With r2SCAN meta-GGA, we obtain for Hf0.5Zr0.5O2 + 12.5 at.% Ti (cation basis), orthorhombic Pbca, antipolar (clamped to the polar phase's (001) plane at 0% biaxial strain, in its own lowest orientation, one quasi-random Hf14Zr14Ti4O64 cell) (remark: not checked against measurements) a relative energy (polar Pca2_1 film = 0) of 0.5 meV per formula unit.